(101)-oriented tetragonal Al₃NbPd₂ surface in P4/mmm, no. 123, 11.3 Å film by r2SCAN+SOC => electron work function 4.46 eV
rhombohedral ordered Ge₁.₅Si₁.₅C₄ in R3m, no. 160 by r²SCAN => formation energy from the elements 0.28 eV per atom
Ta5W2 in R-3m by r²SCAN => average volume per atom 17.3 A^3/atom
(001)-oriented orthorhombic GeIrTi surface in Pnma, no. 62, 11.0 Å film by HSE06 (remark: doubtful: it includes the strain energy of another functional's geometry) => surface energy σ 2.32 J/m^2
monoclinic Cu₂I₃ in Cc, no. 9, zinc atom occupying a copper lattice site (site 2 of 2), 1 in 12 by PBEsol+D3(BJ) => electronic density of states near the Fermi level (within about 0.4 eV) 0.857 states/eV per atom
(101)-oriented tetragonal PdRhTi₄ surface in P4/mmm, no. 123, 11.6 Å film by r²SCAN => electron work function 3.25 eV
trigonal F₆InMoZn in P312, no. 149 by r²SCAN => max. atomic spin moment m_s 1.994 μB
monoclinic Co₅Mg₂Ru₃Zr₆ in Pm, no. 6 by PBEsol => formation energy from the elements -0.36 eV per atom
(110)-oriented monoclinic F₅NiY surface in C2/c, no. 15, 10.1 Å film by r²SCAN (remark: not the ground state) => net magnetization 0.29 μB/atom
monoclinic Ir₃Mg₂Zn₆ in C2/m, no. 12, neutral iridium vacancy (next to 1 Ir, 3 Mg and 8 Zn), 33-atom cell, from the pure elements by LDA (remark: doubtful: it includes the strain energy of another functional's geometry) => defect formation enthalpy ΔH_f 1.23 eV
Au3InSb2 in I4/mmm by N12-SX => theoretical band gap E_g 0.00 eV
AuCoO2 in R-3m, (10-10) surface, 8.3 Å film by PBEsol (remark: doubtful) => surface energy σ 1.82 J/m^2
cubic Ba₂NbO₆Ti in Fm3̄m, no. 225 by LDA (remark: doubtful) => electronic density of states near the Fermi level (within about 0.4 eV) 0.201 states/eV per atom
BaIn2As2 in P2/m, Ge substituting for As (site 2 of 4), 1 in 16 by HSE06 => theoretical widest DOS gap near the Fermi level E_F 0.355 eV, theoretical HOMO-LUMO gap 0.000 eV
cubic GeIrPt in F4̄3m, no. 216, palladium atom occupying a platinum lattice site, 1 in 8 by HSE06 => electronic density of states near the Fermi level (within about 0.4 eV) 0.277 states/eV per atom
Pd4Au3Sn in I4/mmm, (100) surface, 8.4 Å film by r2SCAN+D3(BJ) => electron work function 4.96 eV
rhombohedral HfMgO₆V₂ in R3, no. 146, neutral oxygen vacancy (site 1 of 2), 40-atom cell by PBEsol => total magnetic moment per cell 16 μB, max. atomic spin moment m_s 1.629 μB
monoclinic lithium barium phosphate (LiBaPO₄) in Cc, no. 9, antimony atom occupying a phosphorus lattice site, 1 in 6 by PBEsol => lattice constant a 5.181 Å, unit cell dimension b 8.948 Å, c 8.704 Å, mean distance between the dopant and its 4 nearest neighbours 1.871 Å, relative change in volume per atom 3.673 %
trigonal As₂GaIn₅P₄ in P3m1, no. 156, neutral antisite arsenic on the indium sublattice (site 5 of 5), 36-atom cell by r²SCAN => theoretical HOMO-LUMO gap 0.075 eV
Mg2Ni3As in R-3m, neutral As-on-Ni antisite, 24-atom cell, from the pure elements by r²SCAN => defect formation enthalpy ΔH_f 1.12 eV
monoclinic AlN₆Sc₃Y₂ in Pm, no. 6 by r2SCAN+SOC => theoretical widest DOS gap near the Fermi level E_F 0.517 eV, theoretical HOMO-LUMO gap 0.517 eV
hcp elemental silver in P6₃/mmc, no. 194, nickel at a substitutional site, 1 in 36 by PBEsol (remark: doubtful) => substitution energy 0.86 eV
tetragonal Ge₂Hf₂Ru in P4/mbm, no. 127, neutral ruthenium vacancy, 30-atom cell by HSE06 => electronic density of states near the Fermi level (within about 0.4 eV) 0.238 states/eV per atom
orthorhombic CdLiRbS₂ in F222, no. 22 by HSE06 => average volume per atom 24.7 A^3/atom